Calculated properties

* IrGeAs (space group Pmn2_1, no. 31): r2SCAN compression modulus 167 GPa